{"formula": "iridium ditelluride/1L zirconium disulfide", "xc": "r2SCAN+rVV10", "change in E_vac after adding the 2D layer [eV]": 0.363}
{"formula": "Au2Cu2Se7", "sg": "P-1", "case": "197Au Mössbauer effect", "xc": "r2SCAN+rVV10", "Au quadrupole splitting [mm/s]": 2.46, "principal component of the electric field gradient at the gold site [×10²¹ V/m²]": 22.9, "asymmetry parameter of the electric field gradient at Au": 0.26}
{"formula": "pyroxene ZnCaGe2O6", "case": "p-type conduction", "xc": "HSE06+SOC", "thermopower S with 1e+18 carriers/cm³ at 900 K [uV/K]": 826, "thermopower S with 1e+19 carriers/cm³ at 900 K [uV/K]": 628, "thermopower S with 1e+20 carriers/cm³ at 900 K [uV/K]": 430, "thermopower S with 1e+21 carriers/cm³ at 900 K [uV/K]": 234}
{"formula": "V4CrMn5", "sg": "P4/mmm", "xc": "DFT-r2SCAN", "remark": "may be wrong, to judge by measurements", "Curie temp. [K]": 2860, "magnetic transition temperature (MFA) [K]": 3770, "asymptotic Curie temperature [K]": -6360, "bandwidth of the spin-wave dispersion [meV]": 902, "spin-wave stiffness constant D [meV Å²]": 15100, "exchange stiffness constant [pJ/m]": 69}
{"formula": "CuMnTeS", "sg": "R3m", "xc": "DFT-r2SCAN", "rms thermal displacement of S atoms parallel to c at 298 K [Å]": 0.125, "r.m.s. amplitude of thermal vibration of S transverse to the c-axis at T = 298 K [Å]": 0.118}
{"formula": "CuCo6La12", "sg": "Im-3", "xc": "r2SCAN+SOC", "magnetocrystalline anisotropy constant [MJ/m³]": 0.13, "magnetocrystalline anisotropy energy [meV per magnetic atom]": 0.072}
{"formula": "ZnBa4N", "sg": "I4_1/a", "xc": "DFT-r2SCAN", "principal component of the electric field gradient at the barium site [×10²¹ V/m²]": -17.0, "asymmetry parameter of the electric field gradient at Ba": 0.67, "magnitude of e²qQ/h at the Ba site [MHz]": 96.9, "highest-frequency Ba NQR line [MHz]": 51.9, "principal component of the electric field gradient at the zinc site [×10²¹ V/m²]": -1.81, "asymmetry parameter of the electric field gradient at Zn": 0.00}
{"formula": "alpha-Li2IrO3", "sg": "C2/m", "xc": "DFT-r2SCAN", "net magnetization [Bohr magnetons per atom]": 0.0}
{"formula": "Ba2GaRuO6", "sg": "Fm-3m", "xc": "r2SCAN+SOC", "Ru orbital moment for magnetization along the c axis [μB]": -0.019, "Ru orbital moment for magnetization along the a axis [μB]": -0.017}
{"formula": "GaSrBa", "sg": "I4mm", "xc": "r2SCAN+rVV10", "magnitude of e²qQ/h at the Sr site [MHz]": 27.5, "highest-frequency Sr NQR line [MHz]": 4.59, "principal component of the electric field gradient at the gallium site [×10²¹ V/m²]": -2.49, "asymmetry parameter of the electric field gradient at Ga": 0.00, "magnitude of e²qQ/h at the Ga site [MHz]": 10.3, "highest-frequency Ga NQR line [MHz]": 5.14}
{"formula": "ZnIr2Ca3", "sg": "R-3c", "case": "193Ir Mössbauer effect", "xc": "DFT-r2SCAN", "Ir quadrupole splitting [mm/s]": -3.09, "principal component of the electric field gradient at the iridium site [×10²¹ V/m²]": -20.0, "asymmetry parameter of the electric field gradient at Ir": 0.00}
{"formula": "CuAuTe2Se2", "sg": "P2/c", "xc": "DFT-r2SCAN", "principal component of the electric field gradient at the gold site [×10²¹ V/m²]": 21.7, "asymmetry parameter of the electric field gradient at Au": 0.30}
{"formula": "tetranickel nitride (Ni4N)", "sg": "Pm-3m", "xc": "DFT-r2SCAN", "σ_abs/V for a small spherical nanoparticle in water at λ = 400–700 nm [μm²/μm³]": 20, "σ_abs/V for a small spherical nanoparticle in water at λ = 700–1350 nm [μm²/μm³]": 7.3}
{"formula": "C2H8Cl2MnN4O2", "sg": "Iba2", "xc": "r2SCAN+rVV10", "rms vibrational amplitude of H in the a direction at 298 K [Å]": 0.200, "rms vibrational amplitude of H in the b direction at 298 K [Å]": 0.189, "rms thermal displacement of H atoms parallel to c at 298 K [Å]": 0.267, "rms vibrational amplitude of Cl in the a direction at 298 K [Å]": 0.137, "rms vibrational amplitude of Cl in the b direction at 298 K [Å]": 0.144, "rms thermal displacement of Cl atoms parallel to c at 298 K [Å]": 0.140}
{"formula": "In2AuCu", "sg": "Amm2", "case": "197Au Mössbauer effect", "xc": "DFT-r2SCAN", "Au quadrupole splitting [mm/s]": 1.94, "principal component of the electric field gradient at the gold site [×10²¹ V/m²]": 18.3, "asymmetry parameter of the electric field gradient at Au": 0.10}
{"formula": "Au3Pd4", "sg": "Immm", "xc": "DFT-r2SCAN", "minimum unscreened plasma energy over polarizations [eV]": 4.90, "energy of the lowest plasmon mode [eV]": 23.46}
{"formula": "Ni12P5", "sg": "I4/m", "xc": "DFT-r2SCAN", "energy of the lowest plasmon mode [eV]": 20.66}
{"formula": "TiFe4Bi4SrO15", "sg": "Cm", "xc": "DFT-r2SCAN", "Néel temperature [K]": 126, "minimum spin-wave velocity [km s⁻¹]": 1.9}
{"formula": "InMgYS4", "sg": "Imma", "xc": "DFT-r2SCAN", "hole polaron effective mass [mₑ]": 1.7}
{"formula": "MoSr3NaO6", "sg": "C2/c", "xc": "r2SCAN+U", "effective mass of electrons [mₑ]": 2.10}
{"formula": "PtCo2Sb6", "sg": "P-31m", "xc": "DFT-r2SCAN", "principal component of the electric field gradient at the platinum site [×10²¹ V/m²]": -4.96, "asymmetry parameter of the electric field gradient at Pt": 0.00}
{"formula": "In3Au2IrZr2Hf", "sg": "Amm2", "xc": "DFT-r2SCAN", "asymmetry parameter of the electric field gradient at Hf": 0.42, "asymmetry parameter of the electric field gradient at Zr": 0.00}
{"formula": "kesterite-type ZnAg2GeS4", "case": "vanadium replacing zinc", "xc": "DD-RSH-CAM", "(+/0) thermodynamic transition level above the valence band edge [eV]": 1.58, "donor ionization energy (+/0) [eV]": 1.10}
{"formula": "Ba(O2)2", "sg": "C2/c", "xc": "DFT-HSE06", "calculated bandgap energy [eV]": 0.6}